Calculated properties

crystal & space group & system & theory & remark & result \\
\hline
Zr2CoPt3Si4 & P-4m2 & neutral Zr vacancy, 40-atom cell & r2SCAN & doubtful & net spin moment of the cell 0.045 μB \\
GaAl$_2$P$_3$ & P6$_3$mc & neutral V$_{P}$ (next to 4 Al), 36-atom cell & r2SCAN & - & net spin moment of the cell 1 μB; largest spin moment on one atom 0.076 μB \\
K$_3$PtH$_5$ & P4/mbm & In$_{Pt}$, 1 in 4 & r2SCAN & - & net spin moment of the cell 0.999 μB; largest spin moment on one atom 0.018 μB \\
alpha-Ga$_2$O$_3$ & - & Au$_{Ga}$, 25% Au & LDA & - & net spin moment of the cell 1.987 μB; largest spin moment on one atom 0.854 μB \\
Cs$_4$KCuO$_2$Se & P4/mmm & I$_{Se}$, 1 in 4 & PBEsol+D3(BJ) & doubtful: the moment doesn't fit the electron count, so bands are partly filled on this k-mesh & net spin moment of the cell 0.750 μB; largest spin moment on one atom 0.009 μB \\
BaBr$_2$ & P31m & neutral V$_{Br}$ (11-fold site), 27-atom cell & r2SCAN & - & net spin moment of the cell 1.001 μB; largest spin moment on one atom 0.016 μB \\
gittinsite (CaZrSi$_2$O$_7$) & - & Ga$_{Si}$, 1 in 6 & PBEsol & - & net spin moment of the cell 1 μB; largest spin moment on one atom 0.190 μB \\
K$_2$IrF$_6$ & P$\bar{3}$m1 & neutral F$_{i}$, 27-atom cell & r2SCAN+D3(BJ)-ATM & - & net spin moment of the cell 2 μB; largest spin moment on one atom 0.592 μB \\
MnS$_2$O$_6$F$_2$ & P$\bar{3}$ & neutral Cu$_{i}$, 33-atom cell & r2SCAN+rVV10 & doubtful & net spin moment of the cell 16 μB \\
alpha-AgGaO$_2$ & R$\bar{3}$m & Cr$_{Ga}$, 14.3% Cr & HLE16 & - & net spin moment of the cell 3.001 μB; largest spin moment on one atom 3.282 μB \\
Na3AlAs2 & Ibam & Se substituting for As, 1 in 16 & optB88-vdW & doubtful: the moment doesn't fit the electron count, so bands are partly filled on this k-mesh & net spin moment of the cell 0.656 μB; largest spin moment on one atom 0.022 μB \\
delafossite CuInO$_2$ & R$\bar{3}$m & Zn$_{In}$, 1 in 7 & rSCAN & - & net spin moment of the cell 1 μB; largest spin moment on one atom 0.143 μB \\
orthorhombic CuGeO3 & Pmma & S substituting for O (3-fold site), 1 in 18 & rVV10+U & not the ground state & net spin moment of the cell 6 μB; largest spin moment on one atom 0.718 μB \\
MnVSe$_3$ & Pm & neutral Vac$_{Se}$ (next to 3 V), 30-atom cell & HSE06 & - & net spin moment of the cell 0.001 μB; largest spin moment on one atom 4.278 μB \\
Rb2LiLuCl6 & Fm-3m & S substituting for Cl, 1 in 24 & PBEsol & - & net spin moment of the cell 1 μB; largest spin moment on one atom 0.590 μB \\
LaCo2SiP & I4mm & B substituting for P, 1 in 5 & PBEsol & doubtful & net spin moment of the cell 0.000 μB \\
Hf4SSe7 & Pm & neutral Se vacancy (site 3 of 7), 24-atom cell & optB88-vdW & doubtful: the moment doesn't fit the electron count, so bands are partly filled on this k-mesh & net spin moment of the cell 1.567 μB; largest spin moment on one atom 0.405 μB \\
ZnBr2 & P42/nmc & Cu substituting for Zn, 1 in 8 & rVV10 & - & net spin moment of the cell 1 μB; largest spin moment on one atom 0.398 μB \\
Zn6Se5Te & P3m1 & Cl substituting for Se (site 1 of 5), 20% Cl & WC & doubtful & net spin moment of the cell 0.166 μB; largest spin moment on one atom 0.084 μB \\
W$_3$S$_4$Te$_2$ & Cm & Bi$_{Te}$ (site 1 of 2), 1 in 6 & optB88-vdW & doubtful: the moment doesn't fit the electron count, so bands are partly filled on this k-mesh & net spin moment of the cell 0.851 μB; largest spin moment on one atom 0.162 μB \\
Zn3Mo2O9 & P21/m & V substituting for Mo (site 1 of 2), 1 in 4 & HSE06 & doubtful & net spin moment of the cell 0.252 μB; largest spin moment on one atom 0.067 μB \\
Cs$_2$ZrO$_3$ & Cmcm & neutral V$_{Zr}$, 36-atom cell & vdW-DF2 & - & net spin moment of the cell 4 μB; largest spin moment on one atom 0.826 μB \\
BaCaMnTe$_3$ & Cmcm & neutral Ca$_{Ba}$, 36-atom cell & PBEsol & not the ground state & net spin moment of the cell 30 μB; largest spin moment on one atom 4.217 μB \\
BaVSnF$_6$ & P1 & neutral Sn$_{i}$, 27-atom cell & PBEsol+U & - & net spin moment of the cell 9.001 μB; largest spin moment on one atom 2.596 μB \\